We ran PBEsol ΔSCF on r²SCAN+rVV10 geometries on a surface O atom (bonded to H and Si, and to Hf of the adsorbate; level with the adsorbate-free surface's top heavy atom) beside the adsorbed product of the step Hf-O-H* + HfCl4 → Hf-O-HfCl3* + HCl (earlier: HfCl4 binds at O-H and loses Cl as HCl, then H2O replaces the grafted group's Cl with OH, releasing HCl (three times)) on hydroxylated α-cristobalite SiO2(101) (single silanols, 4.9 OH/nm²) (coverage = 0.61/nm2) (remark: its lab check passed, but had no case like this; the product may have lower forms) and found that its core-level O 1s binding energy (from the vacuum level of the adsorbate-free surface, calibrated to one measured line) is 539.72 eV and its core-level O 1s binding-energy shift (relative to the substrate's own line) is 1.78 eV. We ran r²SCAN ΔSCF on r²SCAN+rVV10 geometries on a surface O atom (bonded to H and 2 Al; donating an H bond to O; 2.5 Å below the adsorbate-free surface's top heavy atom) beside intact adsorbed TaF5 on am-Al2O3 with a surface OH concentration of 7.2 per nm² (coverage = 0.90/nm2) (remark: its lab check passed, but had no case like this; one small patch, and a learned potential made the glass; the surface is metastable, as it has a lower form; a bond of the surface opens) and found that its core-level O 1s binding energy (from the vacuum level of the adsorbate-free surface, calibrated to one measured line) is 538.22 eV, its core-level O 1s binding-energy shift (relative to the substrate's own line) is 2.19 eV, its initial-state part of the O 1s shift (relative to the substrate's own line) is 1.50 eV and its final-state (screening) part of the O 1s shift (relative to the substrate's own line) is 0.69 eV. We ran PBEsol ΔSCF on r²SCAN geometries on an O atom (bonded to 2 Hf at 2.03 to 2.13 Å and 1 Ti at 2.08 Å; 2.8 Å from the defect's centre; 2.1 Å into the amorphous HfO2 from the electrode's outer plane) at an O vacancy (2.1 Å into the amorphous HfO2 from the electrode's outer plane) in a stack of amorphous HfO2 and amorphous SiO2 between TiN(001) electrodes with 1.7 more O per nm² (remark: atoms' shifts narrowly missed their lab check; one small model of the interface; includes a wider rearrangement of the stack; atoms move off their sites; the oxide's binding energies are probably too high) and found that its core-level O 1s binding energy (from the Fermi level, calibrated to one measured line) is 530.52 eV. When a surface O atom (bonded to H and Zn; accepting an H bond from O; 0.6 Å above the adsorbate-free surface's top heavy atom) beside the adsorbed product of the step O-H* + HfCl4 → O-HfCl3* + HCl on hydroxylated wurtzite ZnO(0001), with 5.6 bridging OH per nm² (coverage 0.92 per nm²) is calculated with HSE06 ΔSCF on r²SCAN+rVV10 geometries (remark: its lab check passed, but had no case like this; the slab has an unscreened polarization field; the slab's own field lowers the top's lines by roughly 0.2 eV against the substrate's; the product may have lower forms), the core-level O 1s binding energy (from the vacuum level of the adsorbate-free surface, calibrated to one measured line) is 533.91 eV and the core-level O 1s binding-energy shift (relative to the substrate's own line) is 0.80 eV. We ran HSE06 ΔSCF on r²SCAN+rVV10 geometries on an O atom (bonded to H and C, and to Hf of the surface; donating an H bond to O) of intact adsorbed BuOH on am-HfO2 with a surface OH concentration of 6.7 per nm² (coverage = 0.84/nm2) (remark: its lab check passed, but had no case like this; one small patch, and a learned potential made the glass) and found that its core-level O 1s binding energy (from the vacuum level of the adsorbate-free surface, calibrated to one measured line) is 537.51 eV and its core-level O 1s binding-energy shift (relative to the substrate's own line) is 3.16 eV. When a surface O atom (bonded to 5 Mg, and to Si of the adsorbate; 0.1 Å above the adsorbate-free surface's top heavy atom) beside intact adsorbed trisilylamine on clean MgO(100) (coverage = 0.71/nm2) is calculated with r²SCAN ΔSCF on r²SCAN+rVV10 geometries (remark: its lab check passed, but had no case like this; at best metastable, as a reacted form is lower), the core-level O 1s binding energy (from the vacuum level of the adsorbate-free surface, calibrated to one measured line) is 535.52 eV, the core-level O 1s binding-energy shift (relative to the substrate's own line) is 1.65 eV, the initial-state part of the O 1s shift (relative to the substrate's own line) is 1.63 eV and the final-state (screening) part of the O 1s shift (relative to the substrate's own line) is 0.02 eV. We ran HSE06 ΔSCF on r²SCAN+rVV10 geometries on an O atom (bonded to C; one of 4 alike) of intact adsorbed Cr(CO)6 on clean Si(100)-p(2×2) surface with asymmetric dimers (coverage = 0.85/nm2) (remark: its lab check passed, but had no case like this; less sure, as electrons probably drifted into a level that the hole pulls down) and found that its core-level O 1s binding energy (from the vacuum level of the adsorbate-free surface, calibrated to one measured line) is 538.65 eV. We ran RPBE ΔSCF on r²SCAN+rVV10 geometries on an O atom (bonded to C, and to 2 Mo of the surface) of intact adsorbed acetic acid on Mo(110), with half a layer of O in threefold hollows (2×1) (coverage 0.89 per nm²) and found that its core-level O 1s binding energy (from the Fermi level, calibrated to one measured line) is 532.81 eV. We ran r²SCAN ΔSCF on r²SCAN+rVV10 geometries on an O atom (in OS; bonded to S, and to Si of the surface) of reacted SOCl2 (split into OS (on Ni and Si) and 2 × Cl (on Si)) on pristine (010) facet of Pnma NiSi (smallest lattice constant b) (coverage = 0.89/nm2) (remark: its lab check passed, but had no case like this; the thin slab distorts; the surface is metastable, as it has a lower form; other products may be lower) and found that its core-level O 1s binding energy (from the Fermi level, calibrated to one measured line) is 530.94 eV. We ran HSE06 ΔSCF on r²SCAN+rVV10 geometries on an O atom (in C3H9HfO3; bonded to C and Hf; one of 3 alike) of the adsorbed product of the step N-H* + Hf(OMe)4 → N-Hf(OMe)3* + MeOH on β-Si3N4(0001) (6.0 NH2/nm², 6.0 NH/nm²) (coverage = 0.67/nm2) (remark: its lab check passed, but had no case like this; the product may have lower forms) and found that its core-level O 1s binding energy (from the vacuum level of the adsorbate-free surface, calibrated to one measured line) is 534.39 eV. We ran PBEsol ΔSCF on r²SCAN geometries on an O atom (bonded to 4 Hf at 2.09 to 2.26 Å; 3.6 Å into the amorphous HfO2 from the electrode's outer plane) in a stack of amorphous HfO2 film with W(110) top and bottom electrodes and 6.2 × 10¹⁴ cm⁻² of extra oxygen (remark: atoms' shifts narrowly missed their lab check; one small model of the interface; the stack has a lower, rebuilt form; the oxide's binding energies are probably too high) and found that its core-level O 1s binding energy (from the Fermi level, calibrated to one measured line) is 531.29 eV. When an O atom (bonded to C, and to Zr of the surface) of intact adsorbed HCOOH on bare monoclinic ZrO2(-111) (coverage 0.75 per nm²) is calculated with HSE06 ΔSCF on r²SCAN+rVV10 geometries (remark: its lab check passed, but had no case like this; at best metastable, as a reacted form is lower), the core-level O 1s binding energy (from the vacuum level of the adsorbate-free surface, calibrated to one measured line) is 536.42 eV and the core-level O 1s binding-energy shift (relative to the substrate's own line) is 1.24 eV. When a surface O atom (bonded to Ga and In, and to Mo of the adsorbate; 2.0 Å below the adsorbate-free surface's top heavy atom) beside intact adsorbed MoO2Cl2 on am-InGaZnO4 with a surface OH concentration of 6.9 per nm² (coverage = 0.86/nm2) is calculated with r²SCAN ΔSCF on r²SCAN+rVV10 geometries (remark: its lab check passed, but had no case like this; one small patch, and a learned potential made the glass; the surface is metastable, as it has a lower form; partly dissociated, with a bond stretched by over 18%; at best metastable, as a reacted form is lower; a bond of the surface opens), the core-level O 1s binding energy (from the vacuum level of the adsorbate-free surface, calibrated to one measured line) is 535.39 eV, the core-level O 1s binding-energy shift (relative to the substrate's own line) is 0.84 eV, the initial-state part of the O 1s shift (relative to the substrate's own line) is 0.91 eV and the final-state (screening) part of the O 1s shift (relative to the substrate's own line) is -0.07 eV. When an O atom (in C2H4O2; bonded to C, and to Si of the surface) of reacted acetic acid (inserted into a surface Ge-Si bond) on Si0.5Ge0.5(100) with every Si–Ge dimer saturated by OH (on Si) and H (on Ge), adjacent dimers in a row oppositely oriented (coverage = 0.82/nm2) is calculated with r²SCAN ΔSCF on r²SCAN+rVV10 geometries (remark: one random arrangement of the alloy; other products may be lower), the core-level O 1s binding energy (from the vacuum level of the adsorbate-free surface, calibrated to one measured line) is 536.28 eV. We ran PBEsol ΔSCF on r²SCAN+rVV10 geometries on bare bixbyite Y2O3(111) (remark: its lab check passed, but had no case like this) and found that its core-level O 1s binding energy (interior line, about 4 Å deep, from the vacuum level, calibrated to one measured line) is 534.05 eV. When an O atom (bonded to H and P; one of 2 alike) of gaseous butylphosphonic acid (BuPO3H2) (in the isolated-molecule limit) is calculated with HSE06 ΔSCF on r²SCAN+rVV10 geometries, the core-level O 1s binding energy (from the vacuum level, calibrated to one measured line) is 539.46 eV and the core-level O 1s binding-energy shift (relative to O bonded to 2 H in gaseous H2O) is -0.44 eV.